DFT results

Al15Fe9O32 in C2/m, chlorine-on-oxygen substitution (Cl(O)) (site 11 of 12), sublattice concentration 1/32
functional: r2SCAN+rVV10
remark: not the ground state
DOS within ~0.4 eV of EF: 0.166 states/eV per atom
spin polarization near the Fermi level: -100 %
net spin magnetization integrated over the cell: 36 μ_B
maximum atom-resolved spin moment: 3.614 μ_B

AlNi2Nb in P4/mmm, gold-on-nickel substitution (Au(Ni)), with 5% gold
functional: r²SCAN
DOS within ~0.4 eV of EF: 0.670 states/eV per atom

Pd4Cu3As in I4/mmm, neutral Pd-on-As antisite, 32-atom cell
functional: r²SCAN
DOS within ~0.4 eV of EF: 0.375 states/eV per atom

FeV3Hf2 in R-3m, scandium-on-hafnium substitution (Sc(Hf)), sublattice concentration 1/8
functional: GGA-PBEsol
DOS within ~0.4 eV of EF: 1.130 states/eV per atom

Mo3ReSe8 in Imm2, P substituting for Se (site 4 of 4), 1 in 16
functional: HSE12s
DOS within ~0.4 eV of EF: 0.134 states/eV per atom

Ti2CaO4 in Cmcm, lithium-on-titanium substitution (Li(Ti)), sublattice concentration 1/12
functional: r²SCAN
DOS within ~0.4 eV of EF: 0.337 states/eV per atom

ordered Hf0.5Ti0.5N in R3m, neutral antisite hafnium on the titanium sublattice (Hf(Ti)), supercell of 28 atoms
functional: r²SCAN
DOS within ~0.4 eV of EF: 0.351 states/eV per atom

Hf2Ge in P-62m, neutral hafnium vacancy (V(Hf)) (11-fold site), supercell of 27 atoms
functional: HSE
DOS within ~0.4 eV of EF: 0.496 states/eV per atom

MgTaIr2 in P4/mmm, neutral Ta vacancy, 32-atom cell
functional: LDA
DOS within ~0.4 eV of EF: 0.433 states/eV per atom

γ-Ti3O5, sulfur-on-oxygen substitution (S(O)) (site 1 of 3), sublattice concentration 1/20
functional: GFN1-xTB (tight binding)
DOS within ~0.4 eV of EF: 1.425 states/eV per atom

Ta2TiCr2C5 in R3m, vanadium-on-titanium substitution, sublattice concentration 1/4
functional: r²SCAN
remark: not the ground state
DOS within ~0.4 eV of EF: 0.320 states/eV per atom
spin polarization near the Fermi level: 27.79 %
maximum atom-resolved spin moment: 2.275 μ_B

Sn2Si6C7Ge in Cm, nitrogen-on-carbon substitution (N(C)) (site 2 of 7), sublattice concentration 1/14
functional: GGA-PBEsol
remark: doubtful: the cell isn't fully relaxed
DOS within ~0.4 eV of EF: 0.136 states/eV per atom

ScYSe2 in P-3m1, neutral antisite scandium on the yttrium sublattice (Sc(Y)), supercell of 36 atoms
functional: TM
DOS within ~0.4 eV of EF: 0.650 states/eV per atom

Hf3S3Se2Te in P3m1
functional: mBEEF
remark: doubtful
DOS within ~0.4 eV of EF: 0.161 states/eV per atom

AlGaHf in P4/nmm, tin-on-gallium substitution (Sn(Ga)), sublattice concentration 1/8
functional: GGA-PBEsol
DOS within ~0.4 eV of EF: 0.413 states/eV per atom

Ti3Al4C6 in R-3m, hafnium-on-titanium substitution (Hf(Ti)) (site 2 of 2), sublattice concentration 1/12
functional: r2SCAN+SOC
DOS within ~0.4 eV of EF: 0.153 states/eV per atom

ordered W0.875Mo0.125N in P2, neutral tungsten vacancy (V(W)) (site 3 of 4), supercell of 32 atoms
functional: GGA-PBEsol
DOS within ~0.4 eV of EF: 0.433 states/eV per atom

VWIr2 in P4/mmm, neutral H interstitial, 32-atom cell
functional: r²SCAN
DOS within ~0.4 eV of EF: 0.688 states/eV per atom

Mn2BaGe2 in I4/mmm, potassium-on-barium substitution (K(Ba)), sublattice concentration 1/5
functional: GGA-PBEsol
DOS within ~0.4 eV of EF: 0.599 states/eV per atom
spin polarization near the Fermi level: -38.19 %
net spin magnetization integrated over the cell: 21.72 μ_B
maximum atom-resolved spin moment: 2.310 μ_B

Ga3Cu4PtY2 in P-4m2, neutral antisite platinum on the gallium sublattice (Pt(Ga)) (5-fold site), supercell of 30 atoms
functional: GGA-PBEsol
DOS within ~0.4 eV of EF: 0.511 states/eV per atom

SnCoFe2N in P4/mmm
functional: r2SCAN+rVV10
DOS within ~0.4 eV of EF: 0.597 states/eV per atom
spin polarization near the Fermi level: -33.81 %
maximum atom-resolved spin moment: 2.259 μ_B

Mn5Si3 in P6_3/mcm, copper-on-manganese substitution (Cu(Mn)) (15-fold site), sublattice concentration 1/20
functional: HSEsol
DOS within ~0.4 eV of EF: 0.319 states/eV per atom
spin polarization near the Fermi level: -30.66 %
maximum atom-resolved spin moment: 3.672 μ_B

Sn2Sc3Si3 in P-62m
functional: r²SCAN
DOS within ~0.4 eV of EF: 0.406 states/eV per atom

Zr2MgAs2 in P4/mbm, titanium-on-zirconium substitution (Ti(Zr)), sublattice concentration 1/12
functional: HSE
DOS within ~0.4 eV of EF: 0.304 states/eV per atom